Calculations on TaScS4 (C2/m) with r2SCAN + SOC yield a valence split off energy of 0.13 eV, a valence spin splitting of 0.00 meV, a valence spin splitting coefficient α of 0.00 eV Å, a conduction spin splitting of 0.00 meV and a conduction spin splitting coefficient α of 0.00 eV Å.
With DFT (r2SCAN), we obtain for Au2PdLiO4 (C2/m) a mean Bader basin volume (Li) of 2.7 Å³, a mean Bader basin volume (Pd) of 10.9 Å³, a mean Bader basin volume (Au) of 18.2 Å³ and a mean Bader basin volume (O) of 11.1 Å³.
With r2SCAN+rVV10, we obtain for La6Ge2PS3 (C2/m) an absorption of a small sphere in water (400 to 700 nm) of 14 μm²/μm³ and an absorption of a small sphere in water (700 to 1350 nm) of 8.4 μm²/μm³.
With DFT (r2SCAN), we obtain for Zr4Mg (I4/m) an electrons per atom (filled shells, Zr 4d) of 3.2 and a band centre from the Fermi level (filled shells, Zr 4d) of -1.35 eV.
With DFT (r2SCAN), we obtain for Fe2CaGe2 (C2/m) a volume of 17.1 Å³/atom.
Calculations on AuLa3 (Pnma) with DFT (r2SCAN) yield a mean Bader basin volume (La) of 33.0 Å³ and a mean Bader basin volume (Au) of 36.3 Å³.
With DFT (r2SCAN), we obtain for LuO(OH) (P21/m) an electrons per atom (filled shells, Lu 5d) of 1.2, a band centre from the valence band top (filled shells, Lu 5d) of -2.77 eV, an electrons per atom (filled shells, Lu 4f) of 14, a band centre from the valence band top (filled shells, Lu 4f) of -1.73 eV, an electrons per atom (filled shells, O 2p) of 5.0 and a band centre from the valence band top (filled shells, O 2p) of -2.56 eV.
Calculations on NiSmSi2 (Cmcm) with DFT (r2SCAN) yield a resistivity times mean free path along worst axis of 21.3 ×10⁻¹⁶ Ω m².
With DFT (r2SCAN), we obtain for IrYP (I41md) a resistivity times mean free path along worst axis of 27.6 ×10⁻¹⁶ Ω m².
Calculations on DyCa3Sb3 (Cc) with r2SCAN+rVV10 shifted to the HSE06 gap yield a refractive index at 589 nm (nearly perpendicular to the ab plane) of 3.81, a refractive index at 589 nm (along b) of 3.89 and a refractive index at 589 nm (at 10° from a) of 3.95.
With DFT (r2SCAN), we obtain for Al2K2H2O3 (C2/m) a hole mass (at 6° from [10−1]) of 1.4 m_e, a hole mass (along b) of 1.9 m_e and a hole mass (at 22° from the normal to the ab plane) of 1.9 m_e.
With DFT (r2SCAN), we obtain for Cu5Ni6Ta (P2/m) a formation energy of -0.03 eV/atom.
With r2SCAN+rVV10, we obtain for InCu2BiSe4 (I-42m) a calculated least direct gap with spin-orbit coupling of 0.73 eV.
With DFT (r2SCAN), we obtain for NbBiSrBaO6 (P222) an electrons per atom (filled shells, Nb 4d) of 2.6, a band centre from the valence band top (filled shells, Nb 4d) of -4.38 eV, an electrons per atom (filled shells, O 2p) of 5.1 and a band centre from the valence band top (filled shells, O 2p) of -2.90 eV.
Calculations on Mg3GeN (Pm-3m) with DFT (r2SCAN) yield a colour CIELAB (L*) of 49, a colour CIELAB (a*) of 31, a colour CIELAB (b*) of -9 and a colour CIELAB (C*) of 32.
With DFT (r2SCAN), we obtain for Zn11Sr (I41/amd) an interband ε2 (0.5 eV) of 53, an interband ε2 (0.75 eV) of 56, an interband ε2 (1 eV) of 53, an interband ε2 (1.25 eV) of 57, an interband ε2 (1.5 eV) of 60 and an interband ε2 (2 eV) of 46.
With r2SCAN+U, we obtain for PaThCo2O8 (I-4m2) a hole mass (in the ab plane) of 4.2 m_e and a hole mass (along c) of 7.1 m_e.
With DFT (r2SCAN), we obtain for La2RhAl (Amm2) a permittivity at 633 nm (ε1) of -9.2 and a permittivity at 633 nm (ε2) of 22.
With r2SCAN+rVV10, we obtain for AuBa6P3 (P21/m) a volume of 38.6 Å³/atom.
Calculations on RbAuInCl6 (C2) with r2SCAN+rVV10 shifted to the HSE06 gap yield a refractive index at 589 nm (at 40° from c) of 1.73, a refractive index at 589 nm (at 54° from b) of 1.86 and a refractive index at 589 nm (at 36° from b) of 1.88.
With DFT (r2SCAN), we obtain for ThSc2 (R-3m) a colour CIELAB (L*) of 86, a colour CIELAB (a*) of -4, a colour CIELAB (b*) of 0.00 and a colour CIELAB (C*) of 4.
Calculations on C22H20Mn2N4O12P2 (P-1) with r2SCAN+rVV10 yield an electron density of states mass of 14 m_e, an effective density of conduction states at 300 K of 1.2e+21 per cm³, a distance to the next conduction band of its spin of 0.08 eV, a hole density of states mass of 16 m_e, an effective density of valence states at 300 K of 1.6e+21 per cm³ and a distance to the next valence band of its spin of 0.09 eV.
Calculations on TmDyRb2Se4 (P2/m) with r2SCAN+rVV10 shifted to the HSE06 gap (remark: 4f levels left out) yield a calculated onset above band gap of 0.80 eV, an onset of direct absorption at 10 per μm of 3.59 eV, a direct absorption at 589 nm of 0.00 per μm and an efficiency of an ideal solar cell 0.5 μm thick by direct absorption of 1.1 %.
With r2SCAN+rVV10, we obtain for C2H8N10 (P21/c) a hole mass (along a) of 2.3 m_e.
Calculations on GaHfScGe3 (Amm2) with DFT (r2SCAN) yield a resistivity times mean free path along worst axis of 19.9 ×10⁻¹⁶ Ω m².
With r2SCAN+rVV10, we obtain for InBeLiBr4 (P21/m) a nearest neighbours (Be–Br) of 2.17 Å, a nearest neighbours (Li–Br) of 2.54 Å and a nearest neighbours (In–Br) of 3.27 Å.
Calculations on Li3CeP2 (P-3m1) with DFT (r2SCAN) yield a formation energy of -1.14 eV/atom.
With DFT (r2SCAN), we obtain for WMnP (Pnma) a mean Bader basin volume (W) of 14.0 Å³, a mean Bader basin volume (Mn) of 9.7 Å³ and a mean Bader basin volume (P) of 14.1 Å³.
Calculations on Ag2SrSe2 (R-3m) with DFT (r2SCAN) yield a field gradient Vzz (Se) of -5.23 ×10²¹ V/m² and a field gradient's asymmetry (Se) of 0.00.
Calculations on MoNb7 (I4/mmm) with DFT (r2SCAN) yield a bulk modulus of 184 GPa.
Calculations on CuAg2GeS4 (I-4) with DFT (r2SCAN) yield an elastic constant (C11) of 85.7 GPa, an elastic constant (C12) of 68.4 GPa, an elastic constant (C13) of 60.9 GPa, an elastic constant (C33) of 79.4 GPa, an elastic constant (C44) of 24.2 GPa and an elastic constant (C66) of 30.3 GPa.
With DFT (r2SCAN), we obtain for Al2CuSr2 (Immm) an interband ε2 (0.5 eV) of 30, an interband ε2 (0.75 eV) of 37, an interband ε2 (1 eV) of 31, an interband ε2 (1.25 eV) of 25, an interband ε2 (1.5 eV) of 19 and an interband ε2 (2 eV) of 11.